Simulation summary

formula & symmetry & system & functional & remark & result \\
\hline
titanium(IV) carbide & Fm$\bar{3}$m & dissolved Li, chemical potentials bounded by the elemental phases or spontaneous vacancy formation, competing compounds not considered & DFT-r2SCAN & not checked against measurements & equilibrium activation energy of diffusion as an interstitial, from its most stable site (Ti-rich) 1.56 eV; equilibrium activation energy of diffusion as an interstitial, from its most stable site (C-rich) 1.56 eV \\
RuSi & Pm-3m & dissolved W, rich limits set by the pure elements or spontaneous vacancies, ignoring other compounds & optB86b-vdW on r2SCAN geometries & not checked against measurements & equilibrium activation energy of diffusion as an interstitial, from its most stable site (Ru-rich) 8.33 eV; equilibrium activation energy of diffusion as an interstitial, from its most stable site (Si-rich) 8.93 eV \\
iridium(IV) oxide & P4$_{2}$/mnm & dissolved Pt, chemical potentials bounded by the elemental phases or spontaneous vacancy formation, competing compounds not considered & DFT-r2SCAN & not checked against measurements; this route is in doubt & equilibrium activation energy of diffusion as an interstitial, from its most stable site (Ir-rich) 5.60 eV; equilibrium activation energy of diffusion as an interstitial, from its most stable site (O-rich) 8.45 eV \\
hafnium(IV) carbide & Fm$\bar{3}$m & dissolved Ni, chemical potentials bounded by the elemental phases or spontaneous vacancy formation, competing compounds not considered & optB86b-vdW on r2SCAN geometries & not checked against measurements & equilibrium activation energy of diffusion as an interstitial, from its most stable site (Hf-rich) 4.24 eV; equilibrium activation energy of diffusion as an interstitial, from its most stable site (C-rich) 2.83 eV \\